Formula  Symmetry  Method  Result
CaLaMgGa  F-43m, No. 216  r²SCAN  elastic constant (C11) 60.6 GPa; elastic constant (C12) 29.4 GPa; elastic constant (C44) 36.8 GPa
Ba3BiRu2O9  P-3m1, No. 164  r²SCAN  field gradient Vzz (Bi) -1.28 ×10²¹ V/m²; field gradient's asymmetry (Bi) 0.00; quadrupole coupling size (Bi) 13.0 MHz; highest NQR line (Bi) 2.17 MHz